Simulation summary

DD-PBE0 on HSE06 geometries predicts that Pd_Al in wurtzite aluminum nitride (charge -2, spin 1/2, about Cs symmetry, nucleus: Pd with 4 N at 2.15 to 2.31 Å, part of the defect and with the most spin) (remark: transition-metal guests' couplings missed their lab check; the orbital term is left out, and may be large) has an isotropic ¹⁰⁵Pd hyperfine coupling a of 80.4 MHz and an anisotropic hyperfine parameter b for ¹⁰⁵Pd (A∥ = a + 2b) of -39.1 MHz.
DD-PBE0 on HSE06 geometries gives Pd on Hf's site in monoclinic HfO2 (space group P21/c) (charge -3, spin 1/2, about C1 symmetry, nucleus: Pd with 4 O at 2.09 to 2.26 Å, part of the defect and with the most spin) (remark: transition-metal guests' couplings missed their lab check; the orbital term is left out, and may be large) an isotropic ¹⁰⁵Pd hyperfine coupling a of 139 MHz and an anisotropic hyperfine parameter b for ¹⁰⁵Pd (A∥ = a + 2b) of 43.9 MHz.
r2SCAN on HSE06 geometries gives Pd_Zn in zincite (zinc oxide) (charge -1, spin 1/2, about Cs symmetry, nucleus: Pd with 3 O at 2.10 to 2.31 Å, part of the defect and with the most spin) (remark: transition-metal guests' couplings missed their lab check; the orbital term is left out, and may be large) an isotropic ¹⁰⁵Pd hyperfine coupling a of -10.7 MHz and an anisotropic hyperfine parameter b for ¹⁰⁵Pd (A∥ = a + 2b) of 33.7 MHz.
r2SCAN on HSE06 geometries gives Pd_Zr in monoclinic zirconium dioxide (space group #14) (charge -3, spin 1/2, about C1 symmetry, nucleus: Pd with 4 O at 2.09 to 2.26 Å, part of the defect and with the most spin) (remark: transition-metal guests' couplings missed their lab check; the orbital term is left out, and may be large) an isotropic ¹⁰⁵Pd hyperfine coupling a of 168 MHz and an anisotropic hyperfine parameter b for ¹⁰⁵Pd (A∥ = a + 2b) of 39.7 MHz.
r2SCAN on HSE06 geometries predicts that Pd_Ga in alpha-gallium nitride (charge -1, spin 1, about Cs symmetry, nucleus: Pd with 4 N at 2.14 to 2.16 Å, part of the defect and with the most spin) (remark: transition-metal guests' couplings missed their lab check; the orbital term is left out, and may be large) has an isotropic ¹⁰⁵Pd hyperfine coupling a of 74.4 MHz and an anisotropic hyperfine parameter b for ¹⁰⁵Pd (A∥ = a + 2b) of -10.3 MHz.